DFT results

Within GGA-PBEsol, tungsten replacing titanium (site 2 of 2) in tetragonal Ti₂Ir₂Co₂ZnGa (No. 115) (1 in 8) is found to have an average DOS within approximately ±0.4 eV of the Fermi level of 0.492 states/eV per atom, a spin polarization near E_F of 44.09 %, a total spin magnetic moment of the cell of 6.078 μB and a maximum atom-resolved spin moment of 0.857 μB.

hexagonal TaB₂ was studied in PBEsol+SOC, where its average DOS within approximately ±0.4 eV of the Fermi level equals 0.332 states/eV per atom.

Within HSE06, monoclinic ZnSn₄ (No. 15) is found to have an average DOS within approximately ±0.4 eV of the Fermi level of 0.406 states/eV per atom.

Within r²SCAN, a neutral B interstitial in AgCuGa (P-6m2) (36-atom cell) is found to have an average DOS within approximately ±0.4 eV of the Fermi level of 0.271 states/eV per atom.

A neutral gold-on-magnesium antisite defect in hexagonal BaMgAu (No. 187) (24-atom cell) was studied in r²SCAN, where its average DOS within approximately ±0.4 eV of the Fermi level equals 0.692 states/eV per atom.

Within r²SCAN, a neutral vacancy on the cobalt sublattice (14-fold site) in monoclinic Ti₅Co₆Cu (No. 12) (24-atom cell) is found to have an average DOS within approximately ±0.4 eV of the Fermi level of 0.749 states/eV per atom.

Within EV93, cadmium replacing indium in orthorhombic Au₂In (No. 36) (1 in 12) is found to have an average DOS within approximately ±0.4 eV of the Fermi level of 0.295 states/eV per atom.

Hg substituting for Au (next to 2 Au and 8 Cu) in Au5Cu4Al (P4/mmm) (1 in 20) was studied in SCAN+rVV10, where its average DOS within approximately ±0.4 eV of the Fermi level equals 0.278 states/eV per atom.

monoclinic Sc₆GeTe₄S (No. 12) was studied in HSE06, where its average DOS within approximately ±0.4 eV of the Fermi level equals 0.416 states/eV per atom and its excess enthalpy over a mechanical mixture of C2/m Sc₆GeS₅ and C2/m Sc₆GeTe₅ equals 30.08 meV/atom.

Within r²SCAN, tantalum replacing tungsten in rhombohedral Ca₂FeWO₆ (No. 146) (1 in 4) is found to have an average DOS within approximately ±0.4 eV of the Fermi level of 0.141 states/eV per atom, a spin polarization near E_F of -99.91 %, a total spin magnetic moment of the cell of 17 μB and a maximum atom-resolved spin moment of 3.775 μB.

Within WC, tetragonal Sc₂InAlC (No. 123) is found to have an average DOS within approximately ±0.4 eV of the Fermi level of 0.277 states/eV per atom.

Within rev-vdW-DF2, germanium replacing tin in hexagonal Cu₁₀Sn₃ (No. 176) (1 in 6) is found to have an average DOS within approximately ±0.4 eV of the Fermi level of 0.235 states/eV per atom.